U2Pt2In (space group P4/mbm), Cd substituting for In, 16.7% Cd; DFT-PBEsol (remark: not the ground state); lattice parameter along the a axis: 7.693 angstrom; cell parameter along the c axis: 3.569 angstrom; ⟨d$_{NN}$⟩ (dopant site, 14-fold coordination): 3.288 angstrom; volumetric strain based on volume per atom: -0.102 %
hexagonal TaZn$_3$ (space group P6$_3$/mmc, hexagonal), (0001) slab, 20.0 Å film; DFT-HSE06 (remark: doubtful); average DOS within approximately ±0.2 eV of the Fermi level: 0.338 states/eV per atom
orthorhombic NiSi$_2$Zr (space group Cmcm, orthorhombic), Cu$_{\mathrm{Ni}}$, 1 in 8; SOGGA (remark: doubtful: it includes the strain energy of another functional's geometry); substitution energy E$_{sub}$: 1.4 eV
Sc2Al3N5 (space group Imm2), S substituting for N (next to 4 Al), 1 in 25; DFT-HSE06 (remark: doubtful: it includes the strain energy of another functional's geometry); substitution energy E$_{sub}$: 1.9 eV